DFT results

With PBEsol+DMFT, we obtain for CoSi2 in #140 a maximum PM-phase persistent d-shell moment of 0.055 μ_B, a maximum short-time (τ = 0) d-shell moment of 1.321 μ_B and a quasiparticle mass enhancement factor m*/mb of 1.152.

Calculations on MnRu2Sb in #123 with AM05 yield a magnetic moment of 0.98 μ_B/atom.

With PBEsol, we obtain for ZrTa3AlSn in #39 (periodic 1/1 multilayer) a computed bandgap of 0.00 eV.

Calculations on SrPb2 in #164 with PBEsol yield an elastic tensor component C44 of 22.34 GPa, a Hill-averaged Poisson ratio of 0.311, a polycrystalline longitudinal sound velocity of 2.542 km/s, a polycrystalline transverse sound velocity of 1.331 km/s and a θD from elastic constants of 137.1 K.

With r²SCAN, we obtain for ordered YZn0.5Mg0.5 in #123 a mass density of 4.422 g cm⁻³, a mean nearest-neighbour distance of 3.145 Å, a lattice parameter a of 3.638 Å, a lattice parameter c of 7.588 Å and a Mg–neighbour distance averaged over the 8 closest atoms of 3.310 Å.

With HSE06, we obtain for Mn2CoNiSi2 in P21/c (2 + 2 superlattice) a magnetic moment of 1.23 μ_B/atom.

With HSEsol, we obtain for 4H-GeC a computed bandgap of 2.96 eV.

Calculations on YLuAg2Te4 in #164 (periodic 1/1 multilayer) with B1WC yield a computed bandgap of 1.32 eV.

With r2SCAN+D3(BJ), we obtain for HfI2Cl in #40 (remark: doubtful: the cell's symmetry or starting geometry may have kept it from a lower structure) an electronic DOS in a window of about ±0.4 eV centered on the Fermi energy of 0.443 states/eV per atom.

With HSE06, we obtain for ordered ZnS0.25Se0.25Te0.5 in #82 an enthalpy of formation of -0.73 eV/atom.

Calculations on ScCu2Al3 in #191 with r²SCAN yield an electronic DOS in a window of about ±0.4 eV centered on the Fermi energy of 0.276 states/eV per atom.

With MACE-MPA-0 (machine-learned potential), we obtain for ordered Zr0.5Ti0.5PtNiCd in #115 (periodic 1/1 multilayer) a volume of 16.2 Å^3/atom.

With HSE12, we obtain for Ba2SrMgS4 in #10 a computed bandgap of 3.30 eV.

Calculations on Ba2Sr2SeSTe2 in Pm (2 + 2 superlattice) with PBEsol yield a computed bandgap of 1.44 eV.

Calculations on LaGdTa2O8 in #2 (periodic 2/2 multilayer) with MACE-MPA-0 (machine-learned potential) yield a Hill-averaged shear modulus GH of 57.93 GPa, a Young's modulus E in the Hill approximation of 151.1 GPa, a Hill-averaged Poisson ratio of 0.304, a polycrystalline longitudinal sound velocity of 5.065 km/s, a polycrystalline transverse sound velocity of 2.687 km/s and a θD from elastic constants of 375.0 K.

Calculations on TiCu5 in #65 with PBEsol yield an enthalpy of formation of 0.01 eV/atom.

Calculations on NbMo2Ru3 in P-6m2 with PBEsol yield a computed bandgap of 0.00 eV.

Calculations on ordered Ag2In0.5Ga0.5 in #12 (periodic 2/2 multilayer) with PBEsol (remark: doubtful: the k-mesh, or the interpolation on it, may be too coarse) yield an electronic DOS in a window of about ±0.4 eV centered on the Fermi energy of 0.292 states/eV per atom.

With r2SCAN+D3(BJ)-ATM, we obtain for CsHTe in #11 a conduction-band effective mass of 0.68 m0.

Calculations on Ti2GaZn3 in #166 with PET-OMat-S (machine-learned potential) yield a volume of 15.3 Å^3/atom.

With r²SCAN, we obtain for Rh2AlGa in P-3m1 (3 + 3 superlattice) an enthalpy of formation of -0.95 eV/atom.

Calculations on Ag4PtAu in #164 (periodic 1/1 multilayer) with r²SCAN yield a volume of 16.8 Å^3/atom.

With HSE06, we obtain for MoSi2-type Au2Al an electronic DOS in a window of about ±0.4 eV centered on the Fermi energy of 0.203 states/eV per atom.

Calculations on Mg2Au4AlGa in P-6m2 (2 + 2 superlattice) with r²SCAN yield a mass density of 10.80 g cm⁻³, a mean nearest-neighbour distance of 2.700 Å, a lattice parameter a of 4.376 Å, a lattice parameter c of 17.31 Å, a Ga–neighbour distance averaged over the 6 closest atoms of 2.646 Å and an Al–neighbour distance averaged over the 6 closest atoms of 2.634 Å.